At the SevenNet-l3i5 (machine-learned potential) level, LaPtAuIn in R3m shows a polycrystalline shear modulus in the Voigt-Reuss-Hill approximation of 21.14 GPa, a Young's modulus E in the Hill approximation of 57.80 GPa, an elastic modulus C11 of 118.8 GPa, an elastic modulus C12 of 82.58 GPa, an elastic modulus C13 of 50.15 GPa and an elastic modulus C33 of 80.38 GPa.
According to PET-OMat-S (machine-learned potential), CdIn2SiN4 in I-42m has a polycrystalline shear modulus in the Voigt-Reuss-Hill approximation of 65.12 GPa, a Young's modulus E in the Hill approximation of 168.8 GPa, an elastic modulus C11 of 205.5 GPa, an elastic modulus C12 of 104.3 GPa, an elastic modulus C13 of 114.7 GPa and an elastic modulus C33 of 168.0 GPa.
At the PET-OMat-S (machine-learned potential) level, TaNbCN in Pmma shows a polycrystalline shear modulus in the Voigt-Reuss-Hill approximation of 149.5 GPa, a Young's modulus E in the Hill approximation of 386.6 GPa, a VRH Poisson's ratio of 0.293, a vL (polycrystal) of 6.730 km s⁻¹, a vt (polycrystal) of 3.640 km s⁻¹ and a Debye characteristic temperature from elastic data of 543.3 K.
At the PBEsol level, Sr2AuP in R3m shows a polycrystalline shear modulus in the Voigt-Reuss-Hill approximation of 16.72 GPa, a Young's modulus E in the Hill approximation of 43.18 GPa, an elastic modulus C11 of 58.52 GPa, an elastic modulus C12 of 25.83 GPa and an elastic modulus C13 of 22.39 GPa.
According to MACE-MPA-0 (machine-learned potential), CsSbS2 in R-3m has a polycrystalline shear modulus in the Voigt-Reuss-Hill approximation of 18.27 GPa, a Young's modulus E in the Hill approximation of 47.42 GPa, an elastic modulus C11 of 62.75 GPa, an elastic modulus C12 of 23.24 GPa, an elastic modulus C13 of 26.70 GPa and an elastic modulus C33 of 74.04 GPa.
At the Stillinger-Weber (force field) level, Hg3Zn3S5Se in P3m1 shows a polycrystalline shear modulus in the Voigt-Reuss-Hill approximation of 28.16 GPa, a Young's modulus E in the Hill approximation of 75.73 GPa, an elastic modulus C11 of 121.3 GPa, an elastic modulus C12 of 61.63 GPa, an elastic modulus C13 of 59.25 GPa and an elastic modulus C33 of 127.8 GPa.
At the MACE-MPA-0+D3(BJ) (machine-learned potential) level, In4AlN5 in I-4m2 shows a polycrystalline shear modulus in the Voigt-Reuss-Hill approximation of 52.94 GPa, a Young's modulus E in the Hill approximation of 140.4 GPa, an elastic modulus C11 of 222.5 GPa, an elastic modulus C12 of 61.79 GPa, an elastic modulus C13 of 116.8 GPa and an elastic modulus C33 of 175.3 GPa.
At the MACE-MPA-0 (machine-learned potential) level, CdSiPSb in I212121 shows a polycrystalline shear modulus in the Voigt-Reuss-Hill approximation of 17.96 GPa, a Young's modulus E in the Hill approximation of 48.62 GPa, a VRH Poisson's ratio of 0.353, a vL (polycrystal) of 4.117 km s⁻¹, a vt (polycrystal) of 1.961 km s⁻¹ and a Debye characteristic temperature from elastic data of 221.5 K.